Calculated properties

Compound & Space group & Case & Functional & Remark & Result \\
\hline
tetragonal NbYO₄ & I4₁/a, #88 & Mn incorporated on the Nb sublattice, substitution level 1/10 & LDA+U & - & net spin magnetization integrated over the cell 2.003 μB; max. atomic spin moment m_s 1.856 μB \\
Ga₅CdIn₂Se₆S₂ & Cm, #8 & pair in the far arrangement & SCAN+rVV10 & doubtful: it includes the strain energy of another functional's geometry & pair binding energy (negative = bound) 0.122 eV \\
RuCo2Ni & P-6m2 & - & LDA & - & total magnetic moment per atom 0.79 Bohr magnetons per atom \\
Cu₅Mg & F4̄3m, #216 & - & AM05 & - & DOS within ~0.4 eV of E_F 0.357 states/eV per atom \\
IrLaSbO(101) & P4/nmm, #129 & 7.6 Å slab & r²SCAN+D3(BJ)-ATM & - & γ_surf 1.17 J/m2 \\
L12 Cu₃Au(311) & - & 5.6 Å slab & r²SCAN & - & work function Φ 4.69 eV \\
Al₃Pt₂Y & P6/mmm, #191 & Cd incorporated on the Al sublattice, substitution level 1/18 & r²SCAN+SOC & - & DOS within ~0.4 eV of E_F 0.373 states/eV per atom \\
Au₂NiCo₃Mn₂N & Fmm2, #42 & - & GGA-PBEsol & - & total magnetic moment per atom 1.10 Bohr magnetons per atom \\
chalcopyrite SnZnAs₂ & - & vanadium incorporated on the Sn sublattice, substitution level 1/8 & PBEsol+DMFT & - & largest persistent d-electron local moment in the paramagnet 1.523 μB; max. d-shell μ_inst 2.246 μB \\
Ta5Co & Cmmm & (010) surface, 19.9 Å film & r²SCAN & - & DOS within ~0.2 eV of E_F 0.923 states/eV per atom \\
Al₆Ni₃Co₂Rh & Amm2, #38 & Pd incorporated on the Co sublattice (site 2 of 2), substitution level 1/4 & HSE & - & DOS within ~0.4 eV of E_F 0.224 states/eV per atom; spin polarisation in the vicinity of the Fermi level 7.14 %; max. atomic spin moment m_s 1.518 μB \\
monoclinic wolframite-type CuWO4 & P2/c & (010) surface, 11.0 Å film & r²SCAN & not the ground state & max. atomic spin moment m_s 0.709 μB \\